Computed values

Within transition-state theory on RPBE//r²SCAN+rVV10, the reaction O-H* + O-SnMe3* → (O)2SnMe2* + CH4 (later ligand exchange; following O-H* + SnMe4 → O-SnMe3* + CH4; the grafted Sn is bonded to one O of the surface) on OH-functionalized amorphous SiO$_{2}$ (4.1 groups/nm²) (simulation box cross-sectional area: 1.45 nm2) (remark: r2SCAN+rVV10 missed its lab check on barriers; may be largely strain; one patch of a glass that a learned potential made) is found to have a barrier-crossing rate constant at 100 °C expressed as log10(k/s⁻¹) of -11.5, a barrier-crossing rate constant at 200 °C expressed as log10(k/s⁻¹) of -6.7, a barrier-crossing rate constant at 300 °C expressed as log10(k/s⁻¹) of -3.6 and a barrier-crossing rate constant at 400 °C expressed as log10(k/s⁻¹) of -1.4.
The ligand transfer F* + Al(CH3)3 → CH3* + AlF(CH3)2, which hands CH3 to a top Sc atom (originally bonded to 6 F) on sixfold-coordinated site on ScF$_{3}$(100) (periodic surface cell, 1.62 nm² in area) was studied in transition-state theory on HSE06-D3(BJ)//r²SCAN+rVV10 (remark: r2SCAN+rVV10 missed its lab check on barriers; a higher saddle may lie on the way; a lower path may exist; the products lie above the transition state), where its log10 of the rate coefficient in s⁻¹ for crossing the activation barrier from the adsorbed state, 150 °C equals 4.9, its log10 of the rate coefficient in s⁻¹ for crossing the activation barrier from the adsorbed state, 250 °C equals 6.2 and its log10 of the rate coefficient in s⁻¹ for crossing the activation barrier from the adsorbed state, 350 °C equals 7.1.
The reaction O-H* + ZrCp(NMe2)3 → O-Zr(C5H5)(NMe2)2* + HNMe2 (first ligand exchange) on OH-functionalized amorphous InGaZnO$_{4}$ (6.9 groups/nm²) (simulation box cross-sectional area: 1.16 nm2) was studied in transition-state theory on rev-vdW-DF2//r²SCAN+rVV10 (remark: r2SCAN+rVV10 missed its lab check on barriers; a barrierless path may exist; a higher saddle may lie on the way; one patch of a glass that a learned potential made), where its log10(k$_{f}$/s⁻¹) at 100 °C starting from the adsorbed pre-reaction complex equals -0.6, its log10(k$_{f}$/s⁻¹) at 200 °C starting from the adsorbed pre-reaction complex equals 2.2, its log10(k$_{f}$/s⁻¹) at 300 °C starting from the adsorbed pre-reaction complex equals 4.1 and its log10(k$_{f}$/s⁻¹) at 400 °C starting from the adsorbed pre-reaction complex equals 5.4.
Within transition-state theory on rev-vdW-DF2//r²SCAN+rVV10, the reaction O-H* + MgCp2 → O-Mg(C5H5)* + CpH (first ligand exchange) on hydroxylated anatase TiO$_{2}$(001) with 4.7×10¹⁴ cm⁻² terminal OH groups (slab model with a 1.28 nm² lateral cell) (remark: r2SCAN+rVV10 missed its lab check on barriers; a structure isn't fully relaxed; charge probably enters the slab's conduction band, so it's sensitive to the k-mesh and method) is found to have a lg(k/s⁻¹), adsorbed state → TS, at 100 °C of 9.5, a lg(k/s⁻¹), adsorbed state → TS, at 200 °C of 10.3, a lg(k/s⁻¹), adsorbed state → TS, at 300 °C of 10.8 and a lg(k/s⁻¹), adsorbed state → TS, at 400 °C of 11.2.
The reaction Si(SiH3)4(g) → Si(SiH3)3* + SiH3* (dissociative adsorption) at the two atoms of one dimer (bare Ge and bare Ge) on otherwise H-terminated Ge(001)-(2×1) (slab model with a 2.56 nm² lateral cell) was studied in transition-state theory on HSE06-D3(BJ)//r²SCAN+rVV10 (remark: r2SCAN+rVV10 missed its lab check on barriers; a lower path may exist), where its lg(k/s⁻¹), adsorbed state → TS, at 300 °C equals 5.1, its lg(k/s⁻¹), adsorbed state → TS, at 400 °C equals 6.2 and its lg(k/s⁻¹), adsorbed state → TS, at 500 °C equals 6.9.
The etch step (*Si)(*SiH)2SiI + I(g) → (*SiH)2SiI2 + *Si• (I• breaking the Si-Si back bond) on Si(110) with one H on each top Si atom (periodic surface cell, 1.25 nm² in area) was studied in transition-state theory on r²SCAN+rVV10 (remark: this method missed its lab check on barriers; semilocal DFT tends to lower or remove radicals' barriers), where its log10 of the rate coefficient in s⁻¹ for crossing the activation barrier from the adsorbed state, 25 °C equals 0.3, its log10 of the rate coefficient in s⁻¹ for crossing the activation barrier from the adsorbed state, 250 °C equals 5.8 and its log10 of the rate coefficient in s⁻¹ for crossing the activation barrier from the adsorbed state, 600 °C equals 8.7.
The reaction Ga(C2H5)3(g) → Ga(C2H5)2* + C2H5* (dissociative adsorption; Ga(C2H5)2 goes to the N atom and C2H5 to the Al atom) at two top atoms that face each other across a trough (bare Al and bare N) on clean (10$\bar{1}$0) surface of AlN (slab model with a 1.23 nm² lateral cell) was studied in transition-state theory on r²SCAN+rVV10 (remark: this method missed its lab check on barriers; a higher saddle may lie on the way), where its lg(k/s⁻¹), adsorbed state → TS, at 1100 °C equals 11.2, its lg(k/s⁻¹), adsorbed state → TS, at 1350 °C equals 11.5 and its lg(k/s⁻¹), adsorbed state → TS, at 1600 °C equals 11.7.
The etch step (*N)2SiF2 + HF(g) + H2O(g) → (*N)SiF3 + *NH + H2O(g) (HF breaking the Si-N back bond, with H2O as the proton's relay; once the site has reacted with 1 HF) on amorphous Si$_{3}$N$_{4}$ functionalized with NH$_{2}$ (4.3/nm²) and NH (4.3/nm²) (reacting Si: initial d(Si-F) = 1.59, 1.61 Å, d(Si-N) = 1.73, 1.75 Å, 1.73 Å bond broken, 1.16 nm² supercell) was studied in transition-state theory on rev-vdW-DF2//r²SCAN+rVV10 (remark: r2SCAN+rVV10 missed its lab check on barriers; a proton is already shared or passed in the adsorbed state; its edge-sharing tetrahedra may be unusually reactive; one patch of a glass that a learned potential made; one site of one small amorphous model; the surface is metastable, as it has a lower form), where its log₁₀[k(25 °C)/s⁻¹] for reaction from the adsorbed complex equals -11.7, its log₁₀[k(250 °C)/s⁻¹] for reaction from the adsorbed complex equals -1.6 and its log₁₀[k(600 °C)/s⁻¹] for reaction from the adsorbed complex equals 3.7.
The reaction SiH2* → SiH* + H* (further dissociation; following SiH4 → SiH3* + H* and then SiH3* → SiH2* + H*; the grafted Si is bonded to three Cu of the surface) on Cu(111) surface, no adsorbates or surface termination groups (slab model with a 0.88 nm² lateral cell) was studied in transition-state theory on rev-vdW-DF2//r²SCAN+rVV10 (remark: not checked against measurements), where its decadic logarithm of the kinetic constant for passing over the barrier, k in s⁻¹, at 100 °C equals 10.8, its decadic logarithm of the kinetic constant for passing over the barrier, k in s⁻¹, at 200 °C equals 11.2, its decadic logarithm of the kinetic constant for passing over the barrier, k in s⁻¹, at 300 °C equals 11.6 and its decadic logarithm of the kinetic constant for passing over the barrier, k in s⁻¹, at 400 °C equals 11.8.
Within transition-state theory on RPBE//r²SCAN+rVV10, the reaction TiCl2* → TiCl* + Cl* (further dissociation; following TiCl4 → TiCl3* + Cl* and then TiCl3* → TiCl2* + Cl*; the grafted Ti is bonded to four Co of the surface) on bare Co(0001) (0.84 nm² cell) (remark: not checked against measurements) is found to have a decadic logarithm of the kinetic constant for passing over the barrier, k in s⁻¹, at 100 °C of 6.4, a decadic logarithm of the kinetic constant for passing over the barrier, k in s⁻¹, at 200 °C of 7.7, a decadic logarithm of the kinetic constant for passing over the barrier, k in s⁻¹, at 300 °C of 8.6 and a decadic logarithm of the kinetic constant for passing over the barrier, k in s⁻¹, at 400 °C of 9.2.
The reaction B(CH3)3(g) → B(CH3)2* + CH3* (dissociative adsorption) at two bonded surface atoms (bare C and bare C) on diamond (110) (H-terminated apart from the reacting site) (slab model with a 1.07 nm² lateral cell) was studied in transition-state theory on HSE06-D3(BJ)//r²SCAN+rVV10 (remark: r2SCAN+rVV10 missed its lab check on barriers; a higher saddle may lie on the way), where its lg(k/s⁻¹), adsorbed state → TS, at 700 °C equals 5.9, its lg(k/s⁻¹), adsorbed state → TS, at 900 °C equals 7.0 and its lg(k/s⁻¹), adsorbed state → TS, at 1100 °C equals 7.8.
The reaction O-H* + O-AlMe(OiPr)* → (O)2Al(OiPr)* + CH4 (later ligand exchange; following O-H* + AlMe2(OiPr) → O-AlMe(OiPr)* + CH4; the grafted Al is bonded to one O and one OH of the surface) on amorphous Ta$_{2}$O$_{5}$ with an areal OH density of 4.7 groups/nm² (slab model with a 1.27 nm² lateral cell) was studied in transition-state theory on rev-vdW-DF2//r²SCAN+rVV10 (remark: r2SCAN+rVV10 missed its lab check on barriers; may be largely strain; one patch of a glass that a learned potential made), where its decadic logarithm of the kinetic constant for passing over the barrier, k in s⁻¹, at 100 °C equals 1.1, its decadic logarithm of the kinetic constant for passing over the barrier, k in s⁻¹, at 200 °C equals 3.5, its decadic logarithm of the kinetic constant for passing over the barrier, k in s⁻¹, at 300 °C equals 5.0 and its decadic logarithm of the kinetic constant for passing over the barrier, k in s⁻¹, at 400 °C equals 6.1.
The reaction I* + H* → HI(g) (recombinative desorption) at two bonded surface atoms (Si-I and Ge-H) on otherwise H-covered Si(110) (1.25 nm² cell) was studied in transition-state theory on rev-vdW-DF2//r²SCAN+rVV10 (remark: r2SCAN+rVV10 missed its lab check on barriers; the products lie above the transition state; the saddle may be that of another motion), where its barrier-crossing rate constant at 400 °C expressed as log10(k/s⁻¹) equals -2.8, its barrier-crossing rate constant at 600 °C expressed as log10(k/s⁻¹) equals 0.9, its barrier-crossing rate constant at 800 °C expressed as log10(k/s⁻¹) equals 3.3 and its barrier-crossing rate constant at 1000 °C expressed as log10(k/s⁻¹) equals 4.8.
The reaction O-H* + (O)2Zr(C5H5)(NMe2)* → (O)3Zr(C5H5)* + HNMe2 (later ligand exchange; following O-H* + ZrCp(NMe2)3 → O-Zr(C5H5)(NMe2)2* + HNMe2 and then O-H* + O-Zr(C5H5)(NMe2)2* → (O)2Zr(C5H5)(NMe2)* + HNMe2; the grafted Zr is bonded to three O of the surface) on hydroxylated α-Al$_{2}$O$_{3}$(0001) slab carrying 15.3 bridging OH groups per square nanometre (simulation box cross-sectional area: 1.37 nm2) was studied in transition-state theory on HSE06-D3(BJ)//r²SCAN+rVV10 (remark: r2SCAN+rVV10 missed its lab check on barriers; a higher saddle may lie on the way; the products lie above the transition state; the proton has already passed before the step; the saddle may be that of another motion; the starting fragment isn't quite the equation's), where its barrier-crossing rate constant at 100 °C expressed as log10(k/s⁻¹) equals 4.6, its barrier-crossing rate constant at 200 °C expressed as log10(k/s⁻¹) equals 6.6, its barrier-crossing rate constant at 300 °C expressed as log10(k/s⁻¹) equals 7.9 and its barrier-crossing rate constant at 400 °C expressed as log10(k/s⁻¹) equals 8.8.
Within transition-state theory on rev-vdW-DF2//r²SCAN+rVV10, the reaction S (adatom) + Si (top layer) → S (top layer) + Si (adatom) (an adatom's exchange into the top layer) on clean Si$_{0.5}$Ge$_{0.5}$(001)-(2×1) surface of a layer commensurate with the silicon lattice (−2.0% in-plane strain) (slab model with a 2.36 nm² lateral cell) (remark: not checked against measurements; its electronic state is in doubt; one random arrangement of the alloy) is found to have a decadic logarithm of the kinetic constant for passing over the barrier, k in s⁻¹, at 400 °C of 2.4, a decadic logarithm of the kinetic constant for passing over the barrier, k in s⁻¹, at 600 °C of 4.9, a decadic logarithm of the kinetic constant for passing over the barrier, k in s⁻¹, at 800 °C of 6.4 and a decadic logarithm of the kinetic constant for passing over the barrier, k in s⁻¹, at 1000 °C of 7.5.
Within transition-state theory on ωB97M-V//r²SCAN+rVV10, the reaction C2H5* + H* → C2H6(g) (recombinative desorption) at two bonded surface atoms (Ga-C2H5 and Sb-H) on otherwise clean GaSb(110) (1.58 nm² cell) (remark: r2SCAN+rVV10 missed its lab check on barriers) is found to have a decadic logarithm of the kinetic constant for passing over the barrier, k in s⁻¹, at 400 °C of 1.3, a decadic logarithm of the kinetic constant for passing over the barrier, k in s⁻¹, at 550 °C of 3.4 and a decadic logarithm of the kinetic constant for passing over the barrier, k in s⁻¹, at 700 °C of 4.9.